Calculated properties

formula & system & theory & remark & Ga 1s XPS binding energy shift (initial-state approximation) referenced to the mean of all Ga sites in the defect-free film [eV] & initial-state Ga 1s core-level binding energy shift relative to the same atom in the defect-free structure [eV] \\
\hline
amorphous InGaZnO4 & Ga atom (bonded to 4 O; 3.33 Å from the defect) at interstitial H (charge -1; as H on metal; nearest metals In at 1.9 Å, In at 2.0 Å, Zn at 3.3 Å, Zn at 3.3 Å and Ga at 3.3 Å) & r²SCAN & not checked against measurements; a learned potential made the glass; usually not the lowest form at this charge; without the cell's charged background, about 0.2 eV higher per unit of positive charge; with the core hole its sign may differ & 0.03 & -0.02 \\
amorphous Ga$_{2}$O$_{3}$ & Ga atom (with a share of the trapped electrons; neighbours O at 1.95, 1.95, 2.04 and 2.05 Å; nearest metal Ga at 2.42 Å; 2.61 Å from the defect) at interstitial H (charge -1; as a hydroxyl; nearest metals Ga at 2.6 Å, Ga at 2.6 Å, Ga at 2.8 Å, Ga at 2.9 Å and Ga at 3.1 Å) & r²SCAN & not checked against measurements; a learned potential made the glass; metals trap two of the electrons, and in HSE06 such forms are almost never as stable as charge +1; includes a lasting rearrangement of the glass; without the cell's charged background, about 0.2 eV higher per unit of positive charge; with the core hole its sign may differ & -0.33 & 0.22 \\
amorphous multicomponent oxide with In, Ga and Zn cations in a mole ratio of 1:3:2 & Ga atom (bonded to 4 O; 2.28 Å from the defect) at interstitial H (charge -1; as H on metal; nearest metals In at 1.7 Å, Zn at 1.9 Å, Ga at 2.3 Å, Ga at 2.9 Å and In at 3.3 Å) & r²SCAN & not checked against measurements; a learned potential made the glass; usually not the lowest form at this charge; without the cell's charged background, about 0.2 eV higher per unit of positive charge; with the core hole its sign may differ & 0.11 & -0.05 \\
amorphous In-Ga-O with In:Ga = 1:1 & Ga atom (bonded to 4 O; 2.77 Å from the defect) at interstitial H (charge -1; as a hydroxyl; nearest metals In at 2.6 Å, In at 2.7 Å, Ga at 2.8 Å, In at 2.8 Å and In at 3.0 Å) & r²SCAN & not checked against measurements; a learned potential made the glass; the structure isn't a minimum in HSE06; metals trap two of the electrons, and in HSE06 such forms are almost never as stable as charge +1; includes a lasting rearrangement of the glass; without the cell's charged background, about 0.2 eV higher per unit of positive charge; with the core hole its sign may differ & -0.07 & 0.07 \\
amorphous multicomponent oxide with In, Ga and Zn cations in a mole ratio of 1:2:1 & Ga atom (neighbours O at 1.86, 1.87, 1.88 and 1.93 Å; nearest metal Ga at 2.89 Å; 2.59 Å from the defect) at an O vacancy (charge +2; the missing O was bonded to 1 In and 2 Ga; nearest metals Ga at 2.0 Å, In at 2.4 Å, Ga at 2.6 Å, Zn at 2.6 Å and In at 3.2 Å) & r²SCAN & not checked against measurements; a learned potential made the glass; includes a lasting rearrangement of the glass; without the cell's charged background, about 0.2 eV higher per unit of positive charge; with the core hole its sign may differ & 0.64 & 0.33 \\
amorphous Ga-Zn oxide (Ga:Zn = 1:1) & Ga atom (bonded to 4 O; 2.57 Å from the defect) at an O vacancy holding two H (charge +2; as one H on metal and a hydroxyl; the missing O was bonded to 2 Ga and 1 Zn; nearest metals Ga at 1.7 Å, Ga at 2.1 Å, Zn at 2.2 Å, Zn at 3.3 Å and Zn at 3.5 Å) & r²SCAN & not checked against measurements; a learned potential made the glass; without the cell's charged background, about 0.2 eV higher per unit of positive charge; with the core hole its sign may differ & 0.35 & 0.17 \\
amorphous In-Ga-O with In:Ga = 2:1 & Ga atom (neighbours O at 1.77, 1.83, 1.87 and 1.91 Å; nearest metal In at 2.65 Å; 2.71 Å from the defect) at an O vacancy (charge +2; the missing O was bonded to 2 In and 2 Ga; nearest metals Ga at 2.2 Å, In at 2.6 Å, In at 2.7 Å, Ga at 2.7 Å and Ga at 3.4 Å) & r²SCAN & not checked against measurements; a learned potential made the glass; without the cell's charged background, about 0.2 eV higher per unit of positive charge; with the core hole its sign may differ & 0.25 & 0.59 \\
amorphous multicomponent oxide with In, Ga and Zn cations in a mole ratio of 1:4:1 & Ga atom (bonded to 4 O; 3.63 Å from the defect) at an O vacancy (charge 0; the missing O was bonded to 1 In and 2 Ga; nearest metals Ga at 1.3 Å, Ga at 1.6 Å, In at 2.2 Å, In at 3.4 Å and Ga at 3.4 Å) & r²SCAN & not checked against measurements; a learned potential made the glass; with the core hole its sign may differ & 0.29 & 0.13 \\
amorphous In-Ga-Zn oxide (In:Ga:Zn = 1:3:6) & Ga atom (bonded to 4 O; 3.61 Å from the defect) at an O vacancy holding one H (charge -1; as H on metal; the missing O was bonded to 2 Ga and 2 Zn; nearest metals Ga at 1.8 Å, Ga at 2.2 Å, Zn at 2.4 Å, Zn at 2.6 Å and Zn at 2.9 Å) & r²SCAN & not checked against measurements; a learned potential made the glass; metals trap two of the electrons, and in HSE06 such forms are almost never as stable as charge +1; without the cell's charged background, about 0.2 eV higher per unit of positive charge; with the core hole its sign may differ & 0.41 & 0.00 \\
amorphous Ga-Zn-O with Ga:Zn = 2:1 & Ga atom (with a share of the trapped electrons; neighbours O at 1.86, 1.94 and 1.95 Å; nearest metal Ga at 2.53 Å; 1.42 Å from the defect) at an O vacancy holding one H (charge -1; as H on metal; the missing O was bonded to 3 Ga; nearest metals Ga at 1.4 Å, Ga at 1.6 Å, Ga at 2.2 Å, Ga at 3.4 Å and Zn at 3.4 Å) & r²SCAN & not checked against measurements; a learned potential made the glass; metals trap two of the electrons, and in HSE06 such forms are almost never as stable as charge +1; without the cell's charged background, about 0.2 eV higher per unit of positive charge; with the core hole its sign may differ & -0.06 & -0.28 \\
amorphous In-Ga-O with In:Ga = 1:5 & Ga atom (bonded to 4 O; 3.72 Å from the defect) at an O vacancy (charge +2; the missing O was bonded to 4 Ga; nearest metals Ga at 2.2 Å, Ga at 2.2 Å, Ga at 2.5 Å, Ga at 2.7 Å and Ga at 3.5 Å) & r²SCAN & not checked against measurements; a learned potential made the glass; without the cell's charged background, about 0.2 eV higher per unit of positive charge; with the core hole its sign may differ & 0.27 & 0.02 \\
amorphous In-Ga-O with In:Ga = 3:1 & Ga atom (bonded to 4 O; to 5 O without the defect; 2.23 Å from the defect) at an O vacancy holding two H (charge +2; as one H on metal and a hydroxyl; the missing O was bonded to 2 In and 2 Ga; nearest metals Ga at 2.0 Å, In at 2.2 Å, Ga at 2.2 Å, In at 2.7 Å and Ga at 3.4 Å) & r²SCAN & not checked against measurements; a learned potential made the glass; without the cell's charged background, about 0.2 eV higher per unit of positive charge; with the core hole its sign may differ & 0.34 & 0.43 \\
amorphous In-Ga oxide (In:Ga = 1:2) & Ga atom (bonded to 5 O; 3.97 Å from the defect) at an O vacancy holding two H (charge 0; as two H on metals; the missing O was bonded to 4 Ga; nearest metals Ga at 1.6 Å, Ga at 2.1 Å, Ga at 2.3 Å, Ga at 2.3 Å and Ga at 3.2 Å) & r²SCAN & not checked against measurements; a learned potential made the glass; with the core hole its sign may differ & 0.08 & -0.03 \\